Calculated properties

RbLiThO3 (Cmcm) by r²SCAN with spin–orbit coupling → E$_{g}$ (r2SCAN+SOC) 4.15 eV
triclinic C$_{24}$H$_{24}$MnN$_{6}$O$_{8}$S$_{2}$ (P$\bar{1}$) by r²SCAN+rVV10 → ΔH$_{f}$ -0.28 eV/atom
monoclinic Ga$_{2}$Ir$_{4}$Sr$_{3}$ (C2/m) by DFT (r2SCAN) → number of 5d electrons per iridium atom in filled states 8.2, occupied Ir 5d band centre relative to E$_{F}$ -2.78 eV, number of 4s electrons per gallium atom in filled states 1.4, occupied Ga 4s band centre relative to E$_{F}$ -7.11 eV, number of 4p electrons per gallium atom in filled states 2.5, occupied Ga 4p band centre relative to E$_{F}$ -3.28 eV
triclinic OsKH$_{2}$Br$_{8}$ (P$\bar{1}$) by r²SCAN+rVV10 → antiferromagnetic transition temperature 64 K, mean-field transition temperature T$_{MF}$ 118 K, paramagnetic Curie temperature θ$_{p}$ -132 K, width of the magnon spectrum 22 meV, speed of the fastest magnons 16 km s⁻¹, smallest spin wave velocity 3.7 km s⁻¹
hexagonal IrFe$_{3}$Hf$_{2}$ (P6$_{3}$/mmc) by DFT (r2SCAN) → Bader volume averaged over Hf sites 13.8 Å^3, Bader volume averaged over Fe sites 13.4 Å^3, Bader volume averaged over Ir sites 21.5 Å^3
triclinic CuICl$_{2}$ (P$\bar{1}$) by r²SCAN+rVV10 → ΔH$_{f}$ -0.57 eV/atom
monoclinic CrGdI$_{6}$ (C2) by r²SCAN+U+rVV10 → number of 5d electrons per gadolinium atom in filled states 1.8, number of 4f electrons per gadolinium atom in filled states 7.1, occupied Gd 4f band centre relative to the VBM -4.69 eV, number of 3d electrons per chromium atom in filled states 4.7, occupied Cr 3d band centre relative to the VBM -2.38 eV, number of 5p electrons per iodine atom in filled states 5.3
orthorhombic Sn$_{3}$Mg$_{4}$ (Immm) by DFT (r2SCAN) → minimum Mg–Sn interatomic distance 3.08 Å, Mg–Mg nearest-neighbor distance 3.17 Å
monoclinic Zn$_{2}$Pt$_{4}$Y$_{3}$ (C2/m) by DFT (r2SCAN) (remark: metallic, and in good metals electrons carry most of the heat) → K/G 4.28, speed of sound (longitudinal) 3.70 km s⁻¹, shear-wave speed c$_{s}$ 1.56 km s⁻¹, average sound speed v$_{avg}$ 1.76 km s⁻¹, Debye temperature θ$_{D}$ 194 K, κ$_{L}$,min 0.52 W/(m K)
TiIrSn (F-43m) by DFT (r2SCAN) → net magnetic moment μ 0.32 μB/atom
BaPd2Zn2 (I4/mmm) by DFT (r2SCAN) → absolute value of the nuclear quadrupole coupling constant of palladium 122 MHz, highest NQR transition frequency for Pd 36.6 MHz, electric field gradient V$_{zz}$ at Zn -2.77 ×10²¹ V/m², (V$_{xx}$ − V$_{yy}$)/V$_{zz}$ at the Zn site 0.00, absolute value of the nuclear quadrupole coupling constant of zinc 8.18 MHz, highest NQR transition frequency for Zn 2.45 MHz
triclinic Ag$_{2}$FeB$_{2}$O$_{6}$ (P$\bar{1}$) by r²SCAN+U → silver 4d density of states at the Fermi energy per eV per silver atom 0.32, iron 3d density of states at the Fermi energy per eV per iron atom 0.033, boron 2p density of states at the Fermi energy per eV per boron atom 0.005, oxygen 2p density of states at the Fermi energy per eV per oxygen atom 0.12
orthorhombic SnZn$_{5}$La$_{2}$ (Cmcm) by DFT (r2SCAN) → reflectivity (450 nm) 55 %, reflectivity (550 nm) 55 %, reflectivity (633 nm) 54 %, reflectivity (650 nm) 54 %
SrNi2Si3 (Cmcm) by DFT (r2SCAN) → hyperbolic window width 0.00 eV, absorptive part ε$_{2}$ of the interband dielectric function averaged from 800 to 2500 nm 39
monoclinic InLiRbF$_{5}$ (C2/c) by DFT (r2SCAN) → ΔE(VB1–VB2) 0.00 eV
monoclinic Tb$_{2}$NdNa$_{3}$S$_{6}$ (C2/m) by hybrid DFT (HSE06) (remark: 4f levels left out) → calculated band gap 3.14 eV